First-principles data

Na2AuH3 (space group #166) was studied in DFT (r2SCAN), where its ρ_calc equals 4.83 g cm⁻³ and its cohesive energy of the solid equals 2.35 eV atom⁻¹.

Within r2SCAN+rVV10, Ga2SnTe3 (space group R3m) is found to have a ρ_calc of 5.45 g cm⁻³, an E_hull (compound itself excluded from the hull) of 40 meV atom⁻¹ and a cohesive energy of the solid of 3.17 eV atom⁻¹.

Na2FeCrS4 (space group #10) was studied in DFT (r2SCAN), where its ρ_calc equals 3.24 g cm⁻³, its E_hull (compound itself excluded from the hull) equals 44 meV atom⁻¹ and its cohesive energy of the solid equals 3.81 eV atom⁻¹.

Within r2SCAN+rVV10, LuAuTe2 (space group #156) is found to have a ρ_calc of 8.75 g cm⁻³, an E_hull (compound itself excluded from the hull) of 138 meV atom⁻¹ and a cohesive energy of the solid of 4.17 eV atom⁻¹.

Within DFT (r2SCAN), Ba6N3Te (space group #176) is found to have a ρ_calc of 4.73 g cm⁻³, a cohesive energy of the solid of 3.76 eV atom⁻¹ and a N(EF) of 0.34 per eV per atom.

Within DFT (PBE), CrNbF6 (space group #139) is found to have a ρ_calc of 3.02 g cm⁻³, an E_hull (compound itself excluded from the hull) of 76 meV atom⁻¹ and a cohesive energy of the solid of 4.96 eV atom⁻¹.

TlNO3 (space group P31) was studied in DFT (r2SCAN), where its ρ_calc equals 5.86 g cm⁻³ and its cohesive energy of the solid equals 3.67 eV atom⁻¹. In the lab, TlNO3 (form I (stable below 73 C), Pnma) shows a density of 5.5767 g/cm³ (273 K).

Rb4Co2F11 (space group #107) was studied in r2SCAN+U, where its ρ_calc equals 3.75 g cm⁻³ and its E_hull (compound itself excluded from the hull) equals 30 meV atom⁻¹.

Cs3NbSn3Sb2 (space group #63) was studied in DFT (r2SCAN), where its ρ_calc equals 4.79 g cm⁻³, its cohesive energy of the solid equals 2.83 eV atom⁻¹ and its N(EF) equals 0.238 per eV per atom.

Fe7Rh9 (space group #221) was studied in DFT (r2SCAN), where its ρ_calc equals 10.09 g cm⁻³, its E_hull (compound itself excluded from the hull) equals 39 meV atom⁻¹, its cohesive energy of the solid equals 5.27 eV atom⁻¹ and its N(EF) equals 0.53 per eV per atom.

Within DFT (r2SCAN), SrFe2OS2 (space group #59) is found to have a ρ_calc of 4.13 g cm⁻³, an E_hull (compound itself excluded from the hull) of -6 meV atom⁻¹ and a cohesive energy of the solid of 4.80 eV atom⁻¹.

Within DFT (r2SCAN), NiTeSe (space group #164) is found to have a ρ_calc of 7.09 g cm⁻³, an E_hull (compound itself excluded from the hull) of 25 meV atom⁻¹, a cohesive energy of the solid of 3.40 eV atom⁻¹ and a N(EF) of 0.59 per eV per atom. As measured, NiTeSe (kitkaite, P-3m1) has a density of 7.19 g/cm³ (from lattice constants, X-ray).

matlockite (PbClF) (space group P4/nmm) was studied in DFT (r2SCAN), where its ρ_calc equals 7.07 g cm⁻³. In the lab, it shows a density of 7.05 g/cm³ (tetragonal, 298 K).

CrNiAs (space group P-62m) was studied in r2SCAN+rVV10, where its ρ_calc equals 7.71 g cm⁻³, its E_hull (compound itself excluded from the hull) equals -73 meV atom⁻¹, its cohesive energy of the solid equals 4.25 eV atom⁻¹ and its N(EF) equals 0.26 per eV per atom.

Sc3Be3Si2B (space group #189) was studied in DFT (PBE), where its ρ_calc equals 3.08 g cm⁻³, its E_hull (compound itself excluded from the hull) equals 209 meV atom⁻¹, its cohesive energy of the solid equals 4.70 eV atom⁻¹ and its N(EF) equals 0.41 per eV per atom.

Na2PtBi (space group #194) was studied in DFT (r2SCAN), where its ρ_calc equals 7.41 g cm⁻³, its cohesive energy of the solid equals 2.87 eV atom⁻¹ and its N(EF) equals 0.58 per eV per atom.